Computed values

* Y4AgBiS8 (yttrium silver bismuth sulfide) [R3m], electron transport: HSE06 with spin–orbit coupling highest power factor over relaxation time (300 K) 5.5 ×10¹⁰ W/(m K² s), highest power factor over relaxation time (600 K) 15 ×10¹⁰ W/(m K² s), highest power factor over relaxation time (900 K) 22 ×10¹⁰ W/(m K² s)
* potassium beryllium fluoroborate (KBe2(BO3)F2) [R-3c], holes: HSE06 with spin–orbit coupling highest power factor over relaxation time (300 K) 16 ×10¹⁰ W/(m K² s), highest power factor over relaxation time (600 K) 24 ×10¹⁰ W/(m K² s), highest power factor over relaxation time (900 K) 28 ×10¹⁰ W/(m K² s)